DFT results

Formula & Symmetry & Case & Theory & Remark & Result \\
\hline
Cd1 Mg1 S1 Se1 & R3m, rhombohedral & +2.4% uniaxial strain along [0001], other dimensions held & PET-OMat-S (machine-learned potential) & - & strain energy per atom 3.954 meV/atom; uniaxial stress (+ tensile, − compressive) 1.953 GPa \\
ordered Cd$_{0.5}$Zn$_{0.5}$Te & R3m, rhombohedral & -2.25% biaxial strain in the (0001) plane & DFT-PBE & doubtful: it includes the strain energy of another functional's geometry & strain energy per atom 31.44 meV/atom \\
AuCuSn2 & P-3m1 & -3% uniaxial strain along [0001] & PET-OMAD-S (machine-learned potential) & - & strain energy per atom 6.735 meV/atom; uniaxial stress (+ tensile, − compressive) -3.925 GPa \\
H1 O1 Rb1 & P2$_{1}$/m, monoclinic & +0.8% biaxial strain in the (001) plane & PET-OMAD-S (machine-learned potential) & - & strain energy per atom 0.332 meV/atom; average in-plane stress (tensile positive) 0.402 GPa \\
Cl6 Cs2 In1 Li1 & R$\bar{3}$m, rhombohedral & +0.8% biaxial strain in the (0001) plane & PET-OMAD-S+D3(BJ) (machine-learned potential) & - & strain energy per atom 0.489 meV/atom; average in-plane stress (tensile positive) 0.372 GPa \\
Al1 Ga1 In2 O6 & Cm, monoclinic & +1.12% shear strain between [100] and [010] & MACE-MPA-0 (machine-learned potential) & - & strain energy per atom 0.301 meV/atom; τ 0.687 GPa \\
Ba1 O6 Sr1 Ti1 Zr1 & Pmm2, orthorhombic & -2.4% uniaxial strain along [001], other dimensions held & PET-OMAD-S+D3(BJ) (machine-learned potential) & - & strain energy per atom 7.280 meV/atom; uniaxial stress (+ tensile, − compressive) -7.848 GPa \\
C1 Si7 & P$\bar{4}$3m, cubic & +1.8% shear strain between [110] and [001] & Tersoff (force field) & - & strain energy per atom 1.343 meV/atom; τ 1.421 GPa \\
Ba2 O6 Ti1 Zr1 & Fm$\bar{3}$m, cubic & -3.6% uniaxial strain along [001], other dimensions held & DFT-PBEsol & - & strain energy per atom 20.18 meV/atom; uniaxial stress (+ tensile, − compressive) -13.92 GPa \\
Co11Pd3 & P3m1 & +2.4% biaxial strain in the (0001) plane & MACE-MPA-0 (machine-learned potential) & - & strain energy per atom 15.99 meV/atom; average in-plane stress (tensile positive) 8.296 GPa \\
GaAl & R-3m & +3% biaxial strain in the (10-10) plane, other dimensions held & DFT (LDA) & doubtful & strain energy per atom 12.87 meV/atom \\
B31 NiSi & - & -1.5% biaxial strain in the (100) plane & GFN1-xTB (tight binding) & doubtful: it relaxed to a cell whose proportions differ from the given one's by over 8% & strain energy per atom 2.050 meV/atom; average in-plane stress (tensile positive) -1.845 GPa \\
Hf1 Pt3 Se8 & - & sheet, +0.8% biaxial strain in its plane & DFT-PBE & - & strain energy per atom 1.241 meV/atom; avg. in-plane σ$_{2D}$ (tension > 0) 0.620 N/m \\
Hf1 O5 W1 & Pm, monoclinic & -3% biaxial strain in the (010) plane & PET-OMat-S (machine-learned potential) & - & strain energy per atom 33.70 meV/atom; average in-plane stress (tensile positive) -12.83 GPa \\
Cd1 Ge2 O7 Sn1 & C2, monoclinic & -1% uniaxial strain along [100] & MACE-MPA-0 (machine-learned potential) & - & strain energy per atom 0.505 meV/atom; uniaxial stress (+ tensile, − compressive) -1.206 GPa \\
α-quartz SiO$_{2}$ & P3$_{2}$21, trigonal & +0.8% biaxial strain in the (0001) plane & Vashishta (force field) & - & strain energy per atom 0.377 meV/atom; average in-plane stress (tensile positive) 0.590 GPa \\